First-principles data

Mg diffusion along the Rh(111)/Al-terminated α-Al2O3(0001) coincidence interface, 3:1 heterointerface supercell, azimuthal angle 30°, misfit strain of -2.2% and -2.2% accommodated in Al2O3 / r²SCAN (remark: this method missed its lab check; an idealized interface; the cell's two interfaces act on each other across the thin layer) / relative energy of substitutional Mg, referenced to the most stable Mg state there 0.06 eV / relative energy of the substitutional Mg–vacancy pair on Rh sites, referenced to the most stable Mg state there 0.00 eV / energy of the Mg interstitial/interstitialcy relative to the lowest-energy Mg configuration there 0.95 eV
Mg diffusing along the Rh(111)/TiN(111) CSL interface (N termination), 16:13 heterointerface supercell, azimuthal angle 13.9°, misfit strain of -0.4% and -0.4% accommodated in TiN / RPBE (remark: the same calculation in r2SCAN missed its lab check; an idealized interface) / relative energy of substitutional Mg, referenced to the most stable Mg state there 0.00 eV / relative energy of the substitutional Mg–vacancy pair on Rh sites, referenced to the most stable Mg state there 0.31 eV
magnesium volume diffusion in crystalline fcc rhodium / RPBE (remark: the same calculation in r2SCAN missed its lab check) / relative energy of substitutional Mg, referenced to the most stable Mg state there 0.00 eV / relative energy of the substitutional Mg–vacancy pair on Rh sites, referenced to the most stable Mg state there 1.64 eV